First-principles data

| formula | space group | system | lab value | theory | remark | average electron effective mass [m_e] |
|---|---|---|---|---|---|---|
| Ba$_2$ZrPbO$_6$ | Fm$\bar{3}$m | under biaxial strain of +1.5% in the (111) plane, other dimensions fixed | - | r2SCAN+rVV10 | - | 0.37 |
| InY3Al2N6 | P3m1 | - | - | BLYP | - | 0.28 |
| MgCd2S3 | Pmn21 | - | - | LAK | - | 0.24 |
| thortveitite-type In2Ge2O7 | C2/m | +2% uniaxial strain along [010], other dimensions held | - | rev-vdW-DF2 | - | 0.23 |
| willemite-II Si3N4 | I-43d | +2.4% uniaxial strain along [001] | Si3N4 (amorphous): electron mass 0.5 m_e (film, approximate value) | PBE | doubtful: the k-points may have missed a band edge, or a crossing of bands | 0.79 |
| Si5GeN8 | Pm | +3% biaxial strain in the (001) plane | - | PBE | - | 0.45 |
| rock salt KBr | - | - | electron mass 0.7 m_e (polaron, cyclotron resonance) | r²SCAN | - | 0.39 |
| NaLiSb2Se4 | Pmm2 | - | - | mBJ | doubtful | 0.07 |
| YScO3 | P2/m | -0.5% biaxial strain in the (001) plane | - | PBE | - | 1.06 |
| Ba$_2$SrTi$_3$O$_9$ | Cmmm | under biaxial strain of +2% in the (001) plane, other dimensions fixed | - | r²SCAN | - | 0.66 |
| GaAl$_2$BN$_4$ | Pmm2 | - | - | PBEsol | - | 0.40 |
| cubic AlBiO$_3$ | - | at a pressure of 2.5 GPa | - | PBE | - | 0.20 |
| Pb3CdSeTe3 | Amm2 | +2.4% shear strain between [010] and [100] | - | PBEsol | - | 0.21 |
| LaAs$_3$O$_8$ | Cm | at a pressure of 3 GPa | - | LDA | - | 1.30 |
| In$_3$GaP$_4$ | R3m | (0001) biaxial strain, ε = -0.8% | - | LAK | - | 0.15 |
| Mg4SSe2Te | Cm | - | - | PBEsol | - | 0.19 |